{"formula": "H/Si(110)", "case": "reaction GaCH3(g) + H* → GaH(CH3)* (insertion in a surface bond) at a surface Si atom, 1.25 nm² cell", "xc": "HSE06-D3(BJ)//r²SCAN+rVV10 with a ωB97M-V cluster correction", "remark": "not checked against measurements", "adsorption energy before reaction (negative if bound) [eV]": -0.40, "reaction energy (from the separated reactants to the product) [eV]": -1.16}
{"formula": "otherwise H-terminated Ge(110)", "case": "reaction SiHCl3(g) → SiCl3* + H* (dissociative adsorption) at two bonded surface atoms (bare Ge and bare Ge), 1.36 nm² cell", "xc": "HSE06-D3(BJ)//r²SCAN+rVV10", "remark": "not checked against measurements", "adsorption energy before reaction (negative if bound) [eV]": -0.57, "reaction energy (from the separated reactants to the product) [eV]": -1.79}
{"formula": "OH-terminated α-cristobalite SiO2(101) (4.9 single silanols/nm²)", "case": "etch step (*O)3SiF + F2(g) → (*O)2SiF2 + *OF (F2 breaking the Si-O back bond), 1.63 nm² cell", "xc": "ωB97M-V//r²SCAN+rVV10", "remark": "not checked against measurements", "adsorption energy before reaction (negative if bound) [eV]": -0.09, "reaction energy (from the separated reactants to the product) [eV]": -1.30}
{"formula": "clean Si0.5Ge0.5(001)-(2×1), coherently strained to the Si lattice constant (−2.0%)", "case": "reaction SiH2Cl2(g) → SiHCl2* + H* (dissociative adsorption) at the two atoms of one dimer (bare Si and bare Si), 2.36 nm² cell", "xc": "r²SCAN+rVV10", "remark": "not checked against measurements; one random arrangement of the alloy", "adsorption energy before reaction (negative if bound) [eV]": -0.47, "reaction energy (from the separated reactants to the product) [eV]": -2.32}